substitutionally Ce-doped Zn₂SnO₄ (P₄₁₂₂) (12.5% of Sn sites, 1.5×10²¹ cm⁻³), neutral dopants on a regular lattice, r2SCAN cell of the dopant-free crystal, SOC off
functional: r2SCAN
remark: not checked against measurements
mean energy of the second-lowest Ce f level in the conduction band (above the valence band edge): 2.74 eV
bottom of the second-lowest Ce f level in the conduction band (above the valence band edge): 2.53 eV
top of the second-lowest Ce f level in the conduction band (above the valence band edge): 3.17 eV
filling of the second-lowest Ce f level in the conduction band: 0.0 %
share on Ce of the second-lowest Ce f level in the conduction band: 92 %